compound  space group  system  method  result  experimental value
Au3OI  R3m  -  r²SCAN+rVV10  ΔEf 0.08 eV/atom  -
ScNb2As  Cmcm  -  DFT-PBEsol  logarithmically averaged phonon energy ħω_log 20.5 meV; electron–phonon coupling constant times mean square phonon energy 171 meV²; μ₀H_c(0 K) 0 mT  -
orthorhombic hydrogen chloride  -  -  r²SCAN+rVV10  total magnetic moment per atom 0.00 μB/atom  -
NaPdSb  Cmcm  -  DFT-r2SCAN  ΔEf -0.55 eV/atom  -
C5H4O3N4  P1  -  HSE06+D3  total magnetic moment per atom 0.00 μB/atom  -
LiRe2Al4  I4/mmm  -  DFT-PBEsol  average volume per atom 14.4 Å^3/atom  -
BaCa(O2)2  C2/m  -  DFT-HSE06  calculated Eg^dir 4.12 eV  -
CsMoAsO6  Ima2  -  G₀W₀@r²SCAN  calculated Eg,dir − Eg (G0W0, no excitonic effects) 0.00 eV  -
InNbOF4  C2  -  r²SCAN+rVV10  average volume per atom 15.6 Å^3/atom  -
LiAlS2 (lithium aluminum disulfide)  Pna21  -  r²SCAN+rVV10  total magnetic moment per atom 0.00 μB/atom  -
elpasolite cesium silver bismuth chloride  -  -  DD-RSH-CAM with spin-orbit coupling  calculated bandgap energy 3.55 eV  band gap 2.77 eV (double perovskite)
Nb9Pd  R-3m  wavelength: 633, thickness: 10  r²SCAN, from the optical spectrum  Drude plasma energy ħω_p 4.60 eV  -